crystal, symmetry, system, theory, remark, result
WZ indium monophosphide, -, (10-10) slab, "PET-MAD, on structures that it relaxed and DFT didn't", "on (10−10), next to In and P", "activation energy for dissociative chemisorption of H2(g) (ML potential energies and geometries) 0.77 eV; H2 dissociation TS energy from a machine-learning potential on structures it optimized 0.77 eV; dissociative adsorption energy of H2 with fragments on neighboring sites, relaxed and evaluated with a machine-learned potential -0.08 eV"
Pd4Au5, I4/mmm, (301) slab, "PET-MAD, on structures that it relaxed and DFT didn't", "on (301), with the saddle 0.24 eV below the gas", activation energy for dissociative chemisorption of H2(g) (ML potential energies and geometries) 0.00 eV
MnNi4Ga3, R-3m, (01-18) slab, "PET-MAD, on structures that it relaxed and DFT didn't", "on (01−18), with the saddle 0.87 eV below the gas", activation energy for dissociative chemisorption of H2(g) (ML potential energies and geometries) 0.00 eV
HfCuGe, I4/mmm, (112) slab, "PET-MAD, on structures that it relaxed and DFT didn't", "on (112), next to Ge and Hf", "activation energy for dissociative chemisorption of H2(g) (ML potential energies and geometries) 0.08 eV; energy barrier for H2(ads) dissociation from a machine learning force field (MLFF), with structures optimised by the same model 0.45 eV; H2 dissociation TS energy from a machine-learning potential on structures it optimized 0.08 eV"
BaCu3O4, Cmmm, (001) surface, "PET-MAD, on structures that it relaxed and DFT didn't", "on (001), next to Cu and O", "activation energy for dissociative chemisorption of H2(g) (ML potential energies and geometries) 1.36 eV; energy barrier for H2(ads) dissociation from a machine learning force field (MLFF), with structures optimised by the same model 1.46 eV; H2 dissociation TS energy from a machine-learning potential on structures it optimized 1.36 eV; dissociative adsorption energy of H2 with fragments on neighboring sites, relaxed and evaluated with a machine-learned potential 1.26 eV"
CaNi3Sb2, C2/m, (100) slab, "PET-MAD, on structures that it relaxed and DFT didn't", "on the second side of (100), with the saddle 0.29 eV below the gas", activation energy for dissociative chemisorption of H2(g) (ML potential energies and geometries) 0.00 eV
BaCoO2, Cmcm, (010) surface, "PET-MAD, on structures that it relaxed and DFT didn't", "on (010), next to Ba and O", "activation energy for dissociative chemisorption of H2(g) (ML potential energies and geometries) 0.89 eV; energy barrier for H2(ads) dissociation from a machine learning force field (MLFF), with structures optimised by the same model 1.14 eV; H2 dissociation TS energy from a machine-learning potential on structures it optimized 0.89 eV"
Rh3Zn2Si, Cmmm, (010) slab, "PET-MAD, on structures that it relaxed and DFT didn't", "on the RhZn side of (010), with the saddle 0.49 eV below the gas", activation energy for dissociative chemisorption of H2(g) (ML potential energies and geometries) 0.00 eV
PdAl3, P21/m, (10-1) surface, "PET-MAD, on structures that it relaxed and DFT didn't", "on (10−1), next to Al", "activation energy for dissociative chemisorption of H2(g) (ML potential energies and geometries) 0.45 eV; H2 dissociation TS energy from a machine-learning potential on structures it optimized 0.45 eV; dissociative adsorption energy of H2 with fragments on neighboring sites, relaxed and evaluated with a machine-learned potential -0.17 eV"
ZrPt2Cu, Pmmn, (001) slab, "PET-MAD, on structures that it relaxed and DFT didn't", "on (001), next to Pt", "activation energy for dissociative chemisorption of H2(g) (ML potential energies and geometries) 0.05 eV; energy barrier for H2(ads) dissociation from a machine learning force field (MLFF), with structures optimised by the same model 0.27 eV; H2 dissociation TS energy from a machine-learning potential on structures it optimized 0.05 eV"
Zr4Zn2N, Fd-3m, (111) surface, "PET-MAD, on structures that it relaxed and DFT didn't", "on the Zr side of (111), with the saddle 0.36 eV below the gas", activation energy for dissociative chemisorption of H2(g) (ML potential energies and geometries) 0.00 eV
RhCu2, P-3m1, (0001) slab, "PET-MAD, on structures that it relaxed and DFT didn't", "on (0001), next to Cu", "activation energy for dissociative chemisorption of H2(g) (ML potential energies and geometries) 0.28 eV; H2 dissociation TS energy from a machine-learning potential on structures it optimized 0.28 eV; dissociative adsorption energy of H2 with fragments on neighboring sites, relaxed and evaluated with a machine-learned potential -0.75 eV"